Simulation summary

When Cd3 Hg1 Se8 (R-3, no. 148) (temperature: 600, bands: hse06, carriers: electrons, doping: 19) is calculated with r2SCAN's bands fitted to HSE06's (with spin-orbit coupling), the band gap of the bands used, in HSE06 with spin-orbit coupling is 1.08 eV.
When F12 S2 Si1 (R-3, no. 148) is calculated with r2SCAN+rVV10, the bulk modulus is 16 GPa.
We ran r2SCAN+rVV10 on Cs1 K1 Sb2 Sn2 (P3m1, no. 156) and found that its volume is 38.3 Å³/atom.
When Al3 As1 Se3 (R3m, no. 160) is calculated with r2SCAN+rVV10, the formation energy is -0.84 eV/atom.
We ran r²SCAN on As2 O7 Si2 (C2, no. 5) and found that its formation energy is -2.17 eV/atom.
We ran r²SCAN on Pd12P2H5 (P4mm) (spin-orbit: if heavy) and found that its logarithmic mean energy of the phonons that couple in r2SCAN, with any correction for spin-orbit coupling is 16.4 meV, its London penetration depth without defects in r2SCAN, with any correction for spin-orbit coupling is 60 nm, its coherence length without defects in r2SCAN, with any correction for spin-orbit coupling is 27 nm, its spread of the superconducting gap over the Fermi surface in r2SCAN, with any correction for spin-orbit coupling is 122 % and its product of λ and the phonons' mean square energy in r2SCAN, with any correction for spin-orbit coupling is 850 meV².
When B1 N1 Sc3 (P3m1, no. 156) is calculated with r²SCAN, the density is 3.40 g/cm³, the energy above competing phases is 249 meV/atom, the cohesive energy is 5.52 eV/atom and the states at Fermi level is 0.26 per eV per atom.
When Li1 Nb1 O3 (R3, no. 146) is calculated with HSE, the calculated band gap is 4.73 eV. When Li1 Nb1 O3 (R3c) is measured, the band gap is 4.0 eV (approximate value).
When O5 V1 W1 (P4/nmm, no. 129) is calculated with r2SCAN+U, the volume is 13.0 Å³/atom.
When Cd4 S3 Se1 (P-43m, no. 215) (temperature: 300, grain: 50) is calculated with r²SCAN, the lattice thermal conductivity in its best direction at 300 K by the Boltzmann equation in r2SCAN is 8.83 W/(m K), the mean lattice thermal conductivity with one isotope of each element at 300 K by the Boltzmann equation in r2SCAN is 9.01 W/(m K), the share of the heat-carrying phonons' scattering that is by four-phonon collisions at 300 K by the Boltzmann equation in r2SCAN is 33.4 %, the free path beyond which half of the heat is carried at 300 K by the Boltzmann equation in r2SCAN is 199.0 nm, the lattice thermal conductivity along a at 300 K by the Boltzmann equation in r2SCAN is 8.83 W/(m K) and the lattice thermal conductivity along b at 300 K by the Boltzmann equation in r2SCAN is 8.83 W/(m K).
We ran HSE on Cd2SbAs (P21/c) and found that its calculated least direct gap is 0.54 eV.
When S1 Se1 W1 (P-6m2, no. 187) is calculated with HSE06+D3, the volume is 17.8 Å³/atom.
When N8 Nb1 Zr6 (Cm, no. 8) is calculated with anisotropic Eliashberg theory in r2SCAN, the superconducting temperature by anisotropic Eliashberg theory in r2SCAN is 4.4 K.
When Ba6 Gd2 O18 W3 (R-3, no. 148) is calculated with r²SCAN (remark: the magnetic order is undecided), the magnetic moment is 0.48 μB/atom.
We ran r²SCAN on ZnPtO2 (P42/mmc) (temperature: 300) and found that its lattice thermal conductivity along c at 300 K by the Boltzmann equation in r2SCAN is 14.50 W/(m K).
We ran HSE on Hf1 Pd2 S4 Se2 (P-3m1, no. 164) and found that its calculated band gap is 0.83 eV.